Simulation summary

monoclinic Au1 Ba4 Cu2 in C2/m
functional: PET-OMat-S (machine-learned potential)
formation energy per atom: -0.17 eV/atom

Y3LuCu4C4 in I-42m
functional: DFT-r2SCAN
mass density: 6.626 g/cm^3
mean nearest-neighbour distance: 2.076 Å
a-axis lattice constant: 5.281 Å
c lattice constant: 13.37 Å
average distance between Y and its 4 nearest neighbours: 2.521 Å
average distance between Lu and its 4 nearest neighbours: 2.462 Å

MnFe2Co8Ni in Cmm2, (010) surface, 10.5 Å film
functional: DFT-r2SCAN
vacuum work function: 4.45 eV

tetragonal Li2 O1 in P4_2/mnm, (101)-oriented surface, thickness t = 10.0 Å
functional: EV93
E_vac − E_CBM: 1.15 eV

trigonal Al3 As3 Ga1 Sb1 in P3m1, (11-20)-oriented surface, thickness t = 10.2 Å
functional: DFT-PBEsol
E_vac − E_CBM: 4.04 eV

Ge1 Mn2 Si1 Y1, thin film exposing the (100) face, approximately 8 Å thick
functional: HSE03
remark: doubtful
vacuum work function: 4.20 eV

orthorhombic Fe3 Pd2 Pt1 in Pmmm, (110)-oriented surface, thickness t = 4.3 Å
functional: BEEF-vdW
electronic density of states near the Fermi level (within about 0.2 eV): 0.857 states/eV per atom
maximum local spin moment: 3.006 Bohr magnetons

monoclinic Br6 Ge1 Mn2 in C2/m
functional: rVV10
remark: doubtful: it relaxed to a cell whose proportions differ from the given one's by over 8%
maximum local spin moment: 4.516 Bohr magnetons